First-principles data

Compound & System & Method & Remark & E$_B$(Hf 4f7/2) (adsorbate-free surface E$_{vac}$ = 0, calibrated to one experimental line) [eV] \\
\hline
hydroxylated monoclinic HfO2(001), with 7.6 bridging OH per nm² & surface Hf atom (bonded to 6 O, and to F of the adsorbate; 1.0 Å below the adsorbate-free surface's top heavy atom) beside reacted HF (split into F (on Hf) and H (on O)), coverage 0.95 per nm² & r2SCAN ΔSCF on r2SCAN+rVV10 geometries & its lab check passed, but had no case like this; its calibration, in a metal, may not carry over; other products may be lower; less sure for a transition metal in a compound & 21.82 \\